Relaxed structures from a DFT study of Ge on Si's site near the interface of Si4O5N2 on Si(001)

They can include metastable forms and reference structures, such as a clean host or a free molecule. Learned potentials proposed many of the starting structures, and made any amorphous part.

A periodic cell (GeH6N22O54Si153, charge +2), relaxed in r2SCAN:
236
Lattice="11.5491 0 0 0 11.5491 0 -0.5436 -0.5228 28.8671" pbc="T T T"
O 10.923 7.288 0.148
Si 2.095 3.829 0.353
O 0.38 11.256 0.379
O 3.26 11.275 0.404
Si 9.339 3.778 0.546
Si 10.286 11.376 0.537
O 5.176 6.045 0.568
Si 4.585 7.55 0.626
Si 4.918 11.264 0.628
Si 5.105 3.324 0.723
Si 9.473 7.416 0.975
Si 2.283 7.555 0.994
O 1.557 2.48 1.057
Si 1.814 11.167 1.206
O 5.554 8.085 1.824
Si 9.504 1.742 1.861
Si 5.459 5.23 2
Si 1.789 5.529 2.026
Si 9.523 9.528 1.991
Si 5.404 1.513 2.093
Si 9.377 5.477 2.201
Si 5.524 9.662 2.305
Si 1.676 1.564 2.423
Si 1.799 9.268 2.452
Si 7.509 1.705 3.258
Si 11.383 5.514 3.414
Si 7.385 5.571 3.391
Si 7.595 9.629 3.417
Si 11.217 1.757 3.54
Si 3.649 5.55 3.488
Si 11.298 9.403 3.543
Si 3.653 1.724 3.634
Si 3.679 9.539 3.762
Si 7.468 3.634 4.737
Si 7.477 7.572 4.707
Si 7.536 -0.081 4.833
Si 11.335 7.437 4.834
Si 3.667 3.687 4.919
Si 11.345 3.678 4.886
Si 3.691 7.48 4.893
Si 11.3 11.356 4.877
Si 3.614 11.433 5.059
Si 9.377 7.504 6.145
Si 1.722 3.668 6.245
Si 5.617 3.658 6.215
Si 9.382 3.687 6.175
Si 1.72 7.512 6.193
Si 5.628 7.528 6.197
Si 5.624 11.407 6.24
Si 9.406 11.404 6.243
Si 1.645 11.411 6.279
Si 9.405 9.439 7.537
Si 1.708 1.766 7.624
Si 5.604 1.757 7.601
Si 9.432 1.779 7.584
Si 1.727 5.609 7.589
Si 5.625 5.605 7.565
Si 9.395 5.608 7.556
Si 1.7 9.447 7.553
Si 5.6 9.459 7.563
Si 3.663 1.743 8.93
Si 7.515 1.75 8.949
Si 3.679 5.622 8.925
Si 11.334 5.625 8.931
Si 3.637 9.479 8.885
Si 7.507 9.469 8.932
Si 11.334 9.475 8.906
Si 11.346 1.771 8.963
Si 7.511 5.619 8.96
Si -0.182 -0.171 10.309
Si 3.652 -0.178 10.29
Si 7.513 -0.168 10.322
Si -0.184 3.689 10.293
Si 3.669 3.669 10.265
Si 7.508 3.672 10.278
Si -0.184 7.577 10.275
Si 3.649 7.582 10.264
Si 7.513 7.565 10.293
Si 9.427 3.641 11.614
Si 1.758 3.659 11.64
Si 5.587 3.681 11.63
Si 9.451 7.607 11.631
Si 5.571 7.654 11.623
Si 1.751 -0.172 11.689
Si 5.559 -0.164 11.667
Si 9.448 -0.157 11.677
Si 1.735 7.564 11.662
Si 9.478 5.612 12.832
Si 5.524 5.687 12.846
Si 5.561 1.76 13.015
Si 9.444 1.757 13.046
Si 1.754 5.591 12.957
Si 1.746 1.755 13.056
Si 1.8 9.466 13.086
Si 5.612 9.524 13.112
Si 9.447 9.498 13.072
Si 7.513 5.779 14.04
Si -0.218 5.445 14.246
Si 3.689 5.675 14.315
Si -0.186 1.714 14.44
Si 7.486 1.726 14.382
Si 3.673 1.816 14.439
Si -0.161 9.436 14.412
Si 3.712 9.469 14.532
Si 7.558 9.635 14.517
Si 7.325 3.862 15.275
Si -0.116 7.369 15.518
Si 7.529 7.556 15.578
Si 3.618 3.809 15.747
Si -0.173 -0.217 15.82
Si 3.747 -0.092 15.819
Si -0.25 3.624 15.821
Si 3.743 7.481 15.867
Si 7.638 -0.004 16.058
Si 9.074 3.866 16.742
Si 5.634 4.455 16.806
Si 9.491 7.086 16.77
Si 1.692 6.887 16.923
Si 1.762 0.201 17.03
H 1.736 1.699 17.007
Si 5.787 6.812 16.953
Si 1.712 4.378 17.071
Si 5.599 -0.027 17.317
N 9.291 5.432 17.399
Si 9.704 -0.007 17.513
O 8.317 2.762 17.756
O 1.388 7.866 18.205
O 5.384 10.122 18.199
O 6.069 3.968 18.342
N 5.675 1.361 18.421
N 9.776 7.64 18.396
O 1.989 3.71 18.543
O 6.295 6.995 18.5
O 9.499 10.241 18.452
O 10.244 1.144 18.578
Si 6.926 2.611 18.611
Si 9.702 6.014 18.944
Si 1.866 -0.035 19.365
O 11.14 5.45 19.436
Si 9.403 8.941 19.415
O 3.442 8.678 19.545
Si 4.451 9.953 19.55
N 3.584 -0.087 19.601
Si 1.832 8.388 19.668
Si 4.565 1.337 19.788
Si 7.142 7.084 19.888
N 1.063 1.496 19.963
Si 1.938 3.05 20.035
N 7.814 8.684 20.003
N 1.204 10 20.016
Si 10.887 1.331 20.089
O 7.448 2.343 20.105
N 8.484 5.937 20.115
N 3.508 2.543 20.559
O 1.376 7.113 20.648
O 10.402 9.012 20.738
O 7.594 -0.269 20.787
Si 0.455 5.722 20.797
O 5.44 9.732 20.807
O 10.629 -0.019 20.927
H 6.143 6.86 20.931
O 10.197 2.498 20.985
O 1.334 4.313 20.96
Si 7.046 9.78 21.06
Si 7.09 1.214 21.24
Si -0.072 10.178 21.16
N 5.405 1.185 21.329
Si 9.021 5.674 21.726
N 10.756 5.922 21.999
H 2.941 0.543 22.077
Si 3.917 1.635 22.062
O 8.638 4.188 22.229
Si 9.279 2.71 22.338
O 8.025 1.675 22.476
O 8.115 6.74 22.546
O 7.366 9.326 22.594
O 0.619 10.315 22.624
Si 7.264 7.875 23.31
O 5.672 7.509 23.352
O 4.002 2.067 23.63
O 10.144 2.568 23.689
H 1.281 4.826 23.672
Si 10.977 6.247 23.68
O 10.798 7.823 24.06
Si 1.027 10.907 24.102
N 0.903 5.58 24.233
O 2.524 -0.032 24.339
H 7.115 4.438 24.291
O 3.263 8.19 24.313
O 9.683 5.596 24.433
O 0.013 0.546 24.454
Si 4.733 7.59 24.664
Si 3.606 1.054 24.88
N 7.865 7.806 24.916
Si 10.584 1.708 24.991
N 7.14 5.017 25.119
N 0.891 9.545 25.121
O 4.623 6.097 25.338
Si 8.42 6.139 25.288
Si 10.917 8.822 25.341
O 4.918 0.276 25.425
O 9.801 9.982 25.447
Si 2.225 8.586 25.518
O 9.308 1.001 25.719
N 5.408 8.674 25.826
Si 1.377 5.652 25.883
O -0.178 2.655 26.027
Si 7.093 8.885 26.036
N 7.3 10.611 26.049
O 3.059 1.996 26.079
Si 5.766 5.211 26.107
O 1.865 7.158 26.192
Si 8.932 -0.47 26.277
O 2.486 4.527 26.279
O 2.98 9.458 26.642
Si 5.938 -0.047 26.659
N 5.139 3.729 26.723
O 10.884 7.993 26.728
Si 3.445 3.365 26.875
N 0.051 5.378 26.936
N 8.89 6.185 26.923
Si 4.465 9.145 27.162
O 6.482 1.338 27.3
O 6.306 6.071 27.389
Si 10.477 6.566 27.391
Ge -0.039 3.627 27.491
O 7.479 8.416 27.556
Si 6.089 2.807 27.885
Si 7.642 6.822 27.916
N 5.092 10.579 27.903
O 9.229 11.011 27.883
O 4.361 7.932 28.214
O 10.025 3.372 28.401
O 7.462 3.445 28.474
H 1.191 7.331 28.53
N 3.13 3.109 28.58

A periodic cell (GeH6N22O54Si153), relaxed in HSE06:
236
Lattice="11.5491 0 0 0 11.5491 0 -0.5436 -0.5228 28.8671" pbc="T T T"
O 10.93 7.276 0.146
Si 2.106 3.832 0.37
O 0.38 11.253 0.365
O 3.258 11.264 0.389
Si 9.349 3.756 0.571
O 5.181 6.047 0.582
Si 4.909 11.249 0.644
Si 10.292 11.366 0.561
Si 5.107 3.329 0.746
Si 4.582 7.546 0.654
Si 9.488 7.411 0.987
Si 2.286 7.539 1.029
O 1.576 2.486 1.069
Si 1.813 11.164 1.206
O 5.551 8.078 1.845
Si 9.517 1.727 1.866
Si 5.46 5.233 2.017
Si 1.797 5.519 2.048
Si 9.542 9.524 1.99
Si 5.398 1.502 2.091
Si 9.381 5.469 2.198
Si 5.526 9.661 2.306
Si 1.686 1.545 2.421
Si 1.804 9.279 2.448
Si 7.511 1.696 3.259
Si 11.384 5.512 3.429
Si 7.392 5.566 3.401
Si 7.604 9.617 3.412
Si 11.229 1.758 3.547
Si 3.657 5.553 3.507
Si 3.653 1.729 3.643
Si 11.31 9.39 3.556
Si 3.688 9.54 3.765
Si 7.474 3.622 4.735
Si 7.483 7.568 4.708
Si 11.335 7.435 4.84
Si 7.54 11.459 4.825
Si 3.679 3.685 4.927
Si 11.351 3.671 4.888
Si 3.693 7.49 4.897
Si 11.306 11.357 4.869
Si 3.615 11.436 5.058
Si 5.627 3.654 6.223
Si 9.385 3.68 6.179
Si 1.723 7.503 6.201
Si 5.635 7.521 6.2
Si 9.382 7.49 6.153
Si 5.628 11.397 6.234
Si 9.414 11.396 6.236
Si 1.727 3.666 6.25
Si 1.649 11.405 6.277
Si 1.699 9.445 7.549
Si 9.408 9.434 7.535
Si 5.612 1.745 7.597
Si 1.712 1.76 7.621
Si 9.436 1.769 7.582
Si 1.732 5.606 7.596
Si 5.636 5.6 7.57
Si 9.393 5.6 7.564
Si 5.601 9.453 7.561
Si 3.669 1.734 8.926
Si 3.686 5.614 8.929
Si 11.338 5.614 8.936
Si 3.637 9.471 8.882
Si 7.513 9.46 8.931
Si 11.34 9.466 8.907
Si 7.521 1.74 8.951
Si 11.351 1.763 8.964
Si 7.516 5.61 8.971
Si -0.182 -0.178 10.314
Si 3.654 -0.186 10.287
Si 7.516 -0.178 10.326
Si -0.182 3.679 10.299
Si 3.679 3.658 10.266
Si 7.513 3.66 10.285
Si -0.184 7.573 10.278
Si 3.651 7.579 10.266
Si 7.516 7.562 10.301
Si 1.766 3.647 11.636
Si 9.432 3.632 11.619
Si 5.592 3.668 11.632
Si 5.571 7.649 11.622
Si 9.457 7.6 11.635
Si 1.758 -0.182 11.688
Si 5.559 -0.173 11.666
Si 9.451 -0.166 11.685
Si 1.738 7.552 11.661
Si 9.481 5.605 12.838
Si 5.533 5.679 12.843
Si 5.565 1.747 13.018
Si 1.756 5.578 12.96
Si 1.748 1.747 13.058
Si 9.444 1.752 13.055
Si 1.8 9.457 13.086
Si 5.615 9.516 13.117
Si 9.448 9.489 13.081
Si 7.513 5.771 14.029
Si -0.212 5.437 14.242
Si 3.698 5.661 14.303
Si -0.181 1.71 14.436
Si 7.484 1.719 14.38
Si 3.678 1.807 14.433
Si -0.154 9.425 14.409
Si 3.714 9.454 14.528
Si 7.558 9.626 14.519
Si 7.337 3.859 15.275
Si -0.118 7.36 15.522
Si 7.535 7.54 15.575
Si 3.622 3.802 15.742
Si -0.177 -0.221 15.816
Si 3.745 -0.101 15.813
Si -0.256 3.618 15.824
Si 3.75 7.461 15.857
Si 7.637 -0.009 16.06
Si 9.077 3.864 16.734
Si 5.636 4.445 16.789
Si 9.491 7.073 16.761
Si 5.795 6.795 16.943
Si 1.704 6.869 16.906
Si 1.761 0.207 17.012
H 1.744 1.706 16.992
Si 1.713 4.369 17.051
Si 5.593 -0.03 17.306
N 9.295 5.426 17.409
Si 9.697 -0.015 17.494
O 8.313 2.754 17.749
O 1.42 7.839 18.205
O 5.378 10.127 18.204
O 6.059 3.954 18.332
N 5.668 1.357 18.415
N 9.767 7.637 18.392
O 9.495 10.238 18.445
O 1.984 3.714 18.538
O 6.301 6.988 18.496
O 10.241 1.127 18.575
Si 6.921 2.604 18.593
Si 9.703 6.016 18.941
Si 1.865 -0.034 19.343
Si 9.404 8.942 19.403
O 11.136 5.46 19.451
Si 4.45 9.96 19.549
N 3.58 -0.086 19.601
O 3.448 8.681 19.562
Si 1.842 8.381 19.659
Si 4.561 1.338 19.775
Si 7.151 7.086 19.877
N 1.062 1.496 19.951
Si 1.934 3.051 20.02
N 7.818 8.688 20.004
N 1.211 9.995 20.002
Si 10.888 1.32 20.074
O 7.44 2.331 20.091
N 8.492 5.945 20.122
N 3.5 2.538 20.553
O 1.381 7.115 20.651
O 10.409 9.016 20.724
O 7.588 -0.274 20.812
Si 0.458 5.726 20.798
O 5.44 9.738 20.806
O 10.645 -0.025 20.921
H 6.153 6.867 20.926
O 10.196 2.474 20.987
O 1.335 4.315 20.955
Si 7.044 9.773 21.061
Si -0.06 10.174 21.147
Si 7.08 1.215 21.229
N 5.397 1.189 21.316
Si 9.03 5.676 21.727
Si 3.91 1.627 22.049
N 10.763 5.93 22.005
H 2.938 0.532 22.068
O 8.666 4.183 22.223
Si 9.281 2.696 22.334
O 8.007 1.688 22.466
O 8.109 6.725 22.553
O 7.354 9.306 22.592
O 0.625 10.314 22.616
Si 7.256 7.86 23.312
O 5.666 7.495 23.359
O 4.003 2.053 23.618
O 10.133 2.529 23.69
H 1.284 4.829 23.667
Si 10.976 6.243 23.688
O 10.798 7.816 24.075
Si 1.03 10.897 24.098
N 0.897 5.567 24.239
O 2.52 -0.026 24.332
H 7.131 4.421 24.31
O 3.269 8.164 24.32
O 9.677 5.596 24.428
O 0.012 0.527 24.464
Si 4.74 7.573 24.68
Si 3.612 1.051 24.877
N 7.854 7.799 24.916
Si 10.578 1.685 25.002
N 7.149 5.01 25.128
N 0.901 9.53 25.11
O 4.643 6.081 25.347
Si 8.421 6.14 25.293
O 4.915 0.261 25.421
Si 10.926 8.812 25.355
Si 2.23 8.564 25.52
O 9.803 9.96 25.478
O 9.308 0.97 25.724
N 5.404 8.659 25.838
Si 1.375 5.632 25.89
O -0.196 2.636 26.036
Si 7.087 8.875 26.044
O 3.077 2.001 26.07
Si 5.782 5.199 26.125
N 7.294 10.6 26.058
O 1.866 7.138 26.186
O 2.491 4.514 26.274
Si 8.929 11.058 26.305
O 2.983 9.432 26.641
Si 5.924 -0.063 26.668
N 5.149 3.723 26.737
O 10.915 7.975 26.732
Si 3.455 3.362 26.89
N 0.049 5.356 26.934
N 8.904 6.194 26.918
Si 4.462 9.129 27.181
O 6.453 1.327 27.301
O 6.33 6.06 27.396
Si 10.49 6.554 27.398
Ge -0.043 3.608 27.507
O 7.481 8.405 27.554
Si 6.088 2.794 27.91
Si 7.662 6.818 27.926
N 5.085 10.565 27.906
O 9.217 10.996 27.903
O 4.357 7.919 28.231
O 10.023 3.364 28.407
O 7.472 3.405 28.487
N 3.137 3.112 28.584
H 1.21 7.283 28.551

A periodic cell (GeH12N44O108Si307), relaxed in HSE06:
472
Lattice="11.5491 11.5491 0 -11.5491 11.5491 0 -0.5436 -0.5228 28.8671" pbc="T T T"
O -0.618 7.285 0.14
O -0.642 18.823 0.167
O 3.3 11.311 0.349
O 0.387 11.35 0.332
Si 2.083 3.875 0.377
O -11.171 11.266 0.368
O -8.295 11.276 0.392
Si -1.255 11.411 0.517
Si -2.185 3.768 0.588
O 5.126 6.059 0.581
Si -6.646 11.24 0.646
Si 4.943 11.258 0.635
Si 10.29 11.376 0.572
Si -2.271 15.363 0.556
O 5.19 17.567 0.619
Si -6.969 7.512 0.677
Si 4.571 7.575 0.656
Si -6.485 14.874 0.743
Si 2.211 15.088 0.669
Si 5.21 14.842 0.837
Si -2.056 7.432 0.989
Si 2.276 7.649 1.036
Si -2.087 18.976 1
Si 2.28 19.04 1.037
O 1.564 2.55 1.121
Si 1.841 11.354 1.141
Si -9.738 11.17 1.209
O 5.569 8.087 1.835
Si -2.011 13.325 1.821
O -6.012 8.066 1.869
Si 9.538 13.287 1.883
Si 1.789 5.6 2.036
Si -1.996 9.56 1.967
Si -6.116 16.788 2.006
Si -2.009 21.087 2.002
Si 5.473 13.009 2.149
Si -6.146 13.052 2.085
Si 5.483 16.779 2.067
Si 1.8 17.013 2.06
Si -2.16 5.492 2.207
Si 1.834 13.369 2.247
Si -2.178 17.039 2.216
Si -6.027 9.655 2.31
Si 5.536 9.67 2.301
Si 1.81 9.448 2.417
Si -9.854 13.105 2.431
Si 1.805 20.815 2.434
Si -4.023 13.274 3.236
Si 7.56 13.239 3.298
Si -0.157 5.544 3.43
Si -4.137 5.585 3.426
Si -3.938 9.634 3.394
Si 7.606 9.631 3.42
Si -0.211 13.394 3.415
Si -4.178 17.128 3.396
Si -0.161 17.076 3.437
Si 3.643 5.568 3.504
Si -0.224 9.441 3.533
Si 3.655 17.096 3.529
Si -0.303 1.767 3.563
Si -7.885 13.279 3.646
Si 3.689 13.267 3.646
Si -0.229 20.95 3.556
Si -7.867 9.541 3.764
Si 3.692 9.565 3.755
Si -4.051 7.593 4.712
Si 7.48 7.579 4.707
Si -4.075 15.186 4.729
Si -0.201 7.478 4.824
Si -0.203 11.438 4.79
Si -3.997 11.482 4.801
Si 7.494 15.182 4.75
Si -0.211 19 4.842
Si -0.186 3.694 4.886
Si 3.677 3.694 4.919
Si 3.689 7.509 4.884
Si 11.316 11.363 4.877
Si 7.563 11.458 4.852
Si -0.187 15.228 4.871
Si 3.696 15.223 4.935
Si 3.697 19.044 4.901
Si -7.929 11.437 5.058
Si 3.634 11.443 5.068
Si -2.149 7.52 6.146
Si -2.147 3.695 6.185
Si -5.906 7.536 6.198
Si 1.727 7.523 6.194
Si 5.629 7.539 6.194
Si -5.909 11.41 6.221
Si -2.099 11.442 6.182
Si 5.642 11.411 6.245
Si -5.923 15.215 6.214
Si -2.156 15.232 6.162
Si 1.736 15.219 6.244
Si 5.641 15.209 6.23
Si -2.166 19.048 6.15
Si 1.727 19.061 6.202
Si 1.734 3.677 6.251
Si -9.891 11.413 6.282
Si 1.653 11.425 6.258
Si 9.434 11.396 6.254
Si 9.416 9.434 7.545
Si -2.118 9.476 7.504
Si 1.699 9.466 7.538
Si 1.714 1.77 7.623
Si -2.142 5.623 7.557
Si 1.736 5.622 7.589
Si -5.939 9.468 7.555
Si 5.605 9.463 7.565
Si -5.938 13.305 7.588
Si -2.111 13.33 7.572
Si 1.715 13.318 7.618
Si 5.621 13.305 7.607
Si 9.446 13.328 7.587
Si -5.913 17.162 7.56
Si -2.147 17.153 7.551
Si 1.737 17.16 7.591
Si 5.643 17.162 7.567
Si 1.705 21.001 7.553
Si -0.203 5.627 8.933
Si 3.689 5.625 8.923
Si -7.903 9.481 8.879
Si -4.018 9.483 8.91
Si -0.204 9.483 8.899
Si 3.637 9.485 8.875
Si 7.517 9.466 8.934
Si -7.877 13.292 8.923
Si -4.028 13.298 8.941
Si 3.671 13.293 8.926
Si -0.206 17.169 8.93
Si 3.692 17.171 8.925
Si -0.202 21.019 8.912
Si -0.193 1.771 8.968
Si -4.024 5.623 8.963
Si -0.197 13.32 8.957
Si 7.53 13.299 8.956
Si -4.029 17.165 8.957
Si -0.181 -0.172 10.315
Si -4.031 3.674 10.283
Si -0.179 3.691 10.298
Si -7.894 7.586 10.261
Si -4.024 7.579 10.284
Si -0.182 7.587 10.271
Si 3.651 7.59 10.259
Si 7.518 7.563 10.297
Si -7.894 11.371 10.285
Si -4.032 11.382 10.319
Si -0.181 11.382 10.31
Si 3.655 11.372 10.287
Si 7.518 11.378 10.328
Si -7.871 15.217 10.262
Si -4.036 15.217 10.276
Si -0.18 15.235 10.294
Si 3.681 15.215 10.265
Si -0.181 19.124 10.278
Si -2.114 3.641 11.619
Si 1.767 3.656 11.635
Si -2.092 7.607 11.627
Si -5.971 7.657 11.611
Si 5.57 7.654 11.617
Si -5.957 15.225 11.626
Si -2.117 15.187 11.612
Si 1.766 15.201 11.633
Si 5.595 15.226 11.63
Si -2.093 19.152 11.632
Si 1.739 7.559 11.653
Si -9.791 11.373 11.686
Si -5.988 11.383 11.661
Si -2.098 11.391 11.679
Si 1.757 11.374 11.684
Si 5.56 11.383 11.666
Si 9.452 11.388 11.687
Si 1.74 19.104 11.657
Si -2.068 5.614 12.835
Si -6.011 5.689 12.839
Si 5.53 5.686 12.84
Si -2.069 17.156 12.835
Si 1.753 5.587 12.958
Si -5.987 13.304 13.013
Si 5.564 13.303 13.017
Si 1.756 17.131 12.958
Si -2.107 1.759 13.054
Si 1.744 1.753 13.055
Si -9.754 9.459 13.081
Si -5.936 9.521 13.11
Si -2.103 9.493 13.073
Si 1.8 9.46 13.079
Si 5.614 9.521 13.116
Si 9.445 9.491 13.079
Si -2.106 13.307 13.051
Si 1.746 13.3 13.055
Si -4.034 5.775 14.029
Si -4.038 17.323 14.023
Si -0.214 5.444 14.242
Si -0.213 16.985 14.239
Si 3.693 5.669 14.301
Si 3.698 17.216 14.297
Si -0.185 1.713 14.434
Si -0.154 9.421 14.396
Si -4.068 13.276 14.373
Si -0.184 13.257 14.434
Si 7.481 13.273 14.38
Si -7.877 13.361 14.429
Si 3.673 13.36 14.431
Si -0.157 20.974 14.404
Si -7.84 9.456 14.52
Si 3.711 9.46 14.527
Si -3.995 9.626 14.509
Si 7.555 9.627 14.519
Si -4.22 3.863 15.275
Si -4.22 15.414 15.271
Si -0.122 7.365 15.525
Si -0.122 18.908 15.518
Si -4.017 7.543 15.575
Si -4.017 19.088 15.573
Si 3.606 3.809 15.738
Si 3.611 15.356 15.736
Si -0.267 3.622 15.823
Si -11.738 11.328 15.811
Si -0.181 11.316 15.805
Si -7.816 11.448 15.804
Si 3.737 11.453 15.814
Si -0.264 15.164 15.822
Si -7.806 7.464 15.856
Si 3.744 7.467 15.861
Si -3.926 11.539 16.047
Si 7.624 11.543 16.062
Si -2.483 3.866 16.738
Si -2.48 15.411 16.732
Si -2.063 7.082 16.767
Si -5.927 15.996 16.782
Si 5.624 15.994 16.786
Si -2.063 18.621 16.758
Si -5.762 6.796 16.936
Si 5.79 6.797 16.94
Si 1.697 6.879 16.913
Si 1.696 18.416 16.904
Si 1.751 11.747 17.015
Si -9.8 11.752 17.007
H 1.726 13.246 16.998
H -9.816 13.252 16.993
Si 1.699 4.375 17.051
Si 1.704 15.918 17.051
Si -5.971 11.514 17.295
Si 5.579 11.521 17.315
N -2.263 5.432 17.408
N -2.255 16.973 17.41
Si -1.867 11.516 17.469
Si 9.683 11.532 17.491
O -3.252 14.3 17.743
O -3.249 2.76 17.759
O 1.406 7.847 18.214
O -6.181 10.123 18.198
O 5.359 10.126 18.209
O 1.4 19.375 18.21
O -5.505 15.501 18.324
O 6.044 15.503 18.33
N -1.792 7.638 18.404
O -2.081 10.237 18.443
O 9.487 10.235 18.443
N -5.904 12.903 18.401
N 5.656 12.903 18.431
N -1.788 19.186 18.388
O 1.97 3.713 18.536
O -5.256 6.984 18.49
O 6.301 6.982 18.493
O -1.303 12.669 18.526
O 1.985 15.266 18.539
O -1.322 1.119 18.577
Si -4.648 14.147 18.579
Si 6.907 14.155 18.602
Si -1.86 6.014 18.944
Si -1.848 17.567 18.941
Si -9.702 11.506 19.339
Si -2.163 8.945 19.411
Si 1.854 11.513 19.351
Si -2.154 20.489 19.4
O -0.427 5.455 19.451
O -8.117 8.674 19.546
Si -7.115 9.952 19.538
O -0.419 17.013 19.462
O 3.427 8.684 19.576
Si 4.435 9.958 19.558
N -7.986 11.455 19.59
N 3.567 11.463 19.615
Si 1.821 8.384 19.674
Si 1.827 19.923 19.66
Si -7.01 12.881 19.764
Si 4.549 12.885 19.795
N 1.048 1.49 19.947
Si -4.413 7.073 19.876
N 1.051 13.05 19.94
Si -4.401 18.635 19.876
Si 1.916 3.047 20.016
N -3.747 8.674 20.012
N 7.808 8.689 20.002
N -10.349 9.988 20.008
N 1.195 10.001 20.028
Si -0.675 12.879 20.029
Si 1.929 14.601 20.021
Si -0.673 1.309 20.076
N -3.075 5.93 20.121
O -4.135 13.857 20.075
O 7.421 13.884 20.103
N -3.055 17.502 20.125
N -8.069 14.079 20.549
N 3.488 14.086 20.569
O 1.358 7.114 20.66
O -1.165 9.04 20.738
O 1.372 18.662 20.662
O -1.152 20.556 20.724
Si 0.439 5.721 20.801
O -6.134 9.722 20.799
O 5.429 9.732 20.809
O -3.985 11.251 20.822
O 7.571 11.275 20.815
Si 0.453 17.27 20.811
H -5.417 6.853 20.919
H 6.15 6.863 20.925
O -0.932 11.548 20.894
O 10.641 11.515 20.93
O -1.396 14.045 20.901
O -1.365 2.462 20.988
O 1.317 4.309 20.954
O 1.33 15.861 20.958
Si -4.534 9.749 21.069
Si 7.033 9.77 21.063
Si -0.088 10.203 21.158
Si -4.5 12.743 21.214
Si 7.065 12.763 21.239
Si -0.07 21.71 21.155
N -6.179 12.72 21.306
N 5.383 12.738 21.339
Si -2.542 5.657 21.727
Si -2.52 17.224 21.729
N -0.811 5.918 22.004
Si -7.666 13.158 22.04
N -0.783 17.449 22.031
H -8.642 12.066 22.058
H 2.923 12.086 22.09
Si 3.895 13.182 22.073
O -2.892 4.164 22.231
O -2.905 15.729 22.203
Si -2.273 2.679 22.34
Si -2.301 14.239 22.257
O -3.569 13.234 22.437
O 8 13.224 22.475
O -3.474 6.696 22.553
O -4.246 9.271 22.6
O 7.345 9.297 22.592
O -10.945 10.28 22.632
O 0.566 10.393 22.641
O -3.44 18.267 22.559
Si -4.333 7.822 23.319
Si 7.248 7.85 23.312
O -5.919 7.441 23.378
O 5.659 7.481 23.357
O -7.574 13.577 23.611
O 3.975 13.614 23.644
O -1.41 14.018 23.576
O -1.411 2.5 23.689
H 1.25 4.808 23.665
Si -0.6 6.229 23.686
H 1.278 16.315 23.731
Si -0.58 17.733 23.724
O -0.763 7.805 24.065
Si -10.529 10.853 24.116
Si 1.012 10.928 24.132
O -0.753 19.311 24.098
N 0.874 5.556 24.23
H -4.454 4.383 24.349
O 3.259 8.165 24.311
O -9.04 11.486 24.338
H -4.45 15.967 24.314
N 0.859 17.019 24.322
O -1.898 5.585 24.432
O -8.319 8.081 24.358
O 2.512 11.533 24.357
O -1.898 17.105 24.447
O 0.011 0.492 24.487
O 0.033 12.121 24.581
Si -6.837 7.514 24.707
Si 4.728 7.571 24.675
N -3.728 7.766 24.921
Si -7.962 12.58 24.875
Si 3.601 12.612 24.912
Si -1.072 13.23 24.94
N -3.705 19.335 24.917
Si -0.969 1.661 25.007
N 0.885 9.531 25.104
N -4.426 16.549 25.138
N 0.891 21.03 25.128
N -4.423 4.967 25.17
Si -3.156 6.11 25.308
Si -0.639 8.806 25.34
Si -3.151 17.675 25.302
O -6.927 6.029 25.386
O 4.622 6.082 25.35
O -1.768 9.951 25.438
O -6.656 11.796 25.421
O 4.922 11.827 25.425
Si -0.632 20.312 25.375
Si 2.219 8.568 25.511
O 9.802 9.917 25.511
Si -9.352 8.488 25.559
O -2.342 12.491 25.624
O 9.312 12.493 25.727
N -6.177 8.621 25.848
N 5.396 8.661 25.826
Si 1.356 5.633 25.877
O -0.206 2.628 26.037
Si -4.496 8.843 26.047
Si 7.078 8.869 26.04
N 7.297 10.59 26.049
O -0.516 14.32 25.982
Si 1.348 17.09 25.978
N -4.291 10.567 26.052
O -8.498 13.536 26.065
O 3.065 13.525 26.132
Si -5.795 16.743 26.131
Si -5.791 5.154 26.176
O 1.846 7.139 26.168
O 1.814 18.614 26.233
O 2.465 4.506 26.257
Si -2.659 11.037 26.262
Si 8.93 11.036 26.316
O 2.485 16.023 26.411
O 2.976 9.433 26.633
O -0.661 7.979 26.721
O -8.599 9.36 26.677
Si -5.651 11.466 26.667
Si 5.938 11.489 26.664
N -6.437 15.263 26.727
O -0.633 19.457 26.741
N 5.124 15.241 26.82
N 0.033 5.36 26.924
N -2.66 6.183 26.928
Si -8.13 14.903 26.881
N -2.67 17.732 26.929
Si 3.428 14.851 27.025
N -0.003 16.791 27.015
Si -7.107 9.092 27.199
Si 4.458 9.136 27.171
O -5.122 12.861 27.3
O 6.481 12.866 27.313
O -5.23 6.04 27.426
Si -1.073 6.557 27.394
Si -0.406 15.152 27.355
O -5.243 17.6 27.403
Si -1.083 18.058 27.43
Ge -0.049 3.613 27.5
O -4.088 8.39 27.558
O 7.463 8.398 27.552
Si -3.898 6.806 27.94
N -6.486 10.542 27.902
N 5.102 10.562 27.895
O -2.327 11.021 27.853
O 9.205 10.99 27.916
Si -5.523 14.323 27.905
Si 6.116 14.323 27.95
Si -3.912 18.363 27.933
O 4.357 7.925 28.22
O 0.699 14.394 28.244
O -7.184 7.891 28.259
O -1.715 15.102 28.271
O -1.512 3.365 28.425
O -4.045 3.412 28.483
H 1.213 7.345 28.543
O -4.18 14.967 28.53
N -8.448 14.665 28.578
H 1.204 18.791 28.561
N 3.203 14.537 28.737
